Computed values

* Hf₃Au₃NaO₈ (space group R-3m): r2SCAN total magnetic moment per atom 0.0 μ_B/atom
* Ni₂BaGeP (space group Pnma), non-spin-polarized: r2SCAN+rVV10 enthalpy of formation -0.7 eV per atom
* Nb2MnCo2Ga (space group R-3m), double counting: fixed, kelvin: 600: PBEsol+DMFT at 600 K with a fixed double counting DMFT magnetic-ion character of the band-edge states (lesser of the two edge values, 0 if there is no gap or a broad band defines it) 0.0 %
* WRbSbO₆ (space group Ima2): r2SCAN V/N 15 Å3/atom
* HfSe₂ (space group P6₃mc): PBE enthalpy of formation -1.3 eV per atom
* Fe₂OCl₄ (space group Cmc2₁), transition: Néel: r2SCAN+U+rVV10 fit to orders Curie-Weiss temperature from energy mapping -818 K, magnon bandwidth from energy mapping 25 meV, spin-wave speed c from a spin model fitted to the energies of magnetic orderings 10.4 km/s
* MgCN₂ (space group C2/m): r2SCAN V/N 11 Å3/atom
* CuRhHoSi₂ (space group I-4m2): r2SCAN enthalpy of formation -0.8 eV per atom
* RuLi₂O₄ (space group Pc): HSE06 theoretical smallest valence-to-conduction band separation at the same k-point 2.60 eV
* TiPaAsH (space group P4/nmm): r2SCAN (remark: the magnetic order is undecided) total magnetic moment per atom 0.4 μ_B/atom
* Al₂Zn₂La (space group I4/mmm), (112) facet: r2SCAN work function Φ 3.7 eV
* MnF₃ (space group Fm-3m): r2SCAN+U total magnetic moment per atom 1.0 μ_B/atom
* NbCrF₆ (space group P-1): r2SCAN+rVV10 total magnetic moment per atom 0.6 μ_B/atom
* ReOCN (space group P3m1): r2SCAN V/N 13 Å3/atom
* BiTl₂K (space group Fm-3m): PBE V/N 34 Å3/atom
* KNbCl6 (space group C2/c): r2SCAN+rVV10 enthalpy of formation -1.8 eV per atom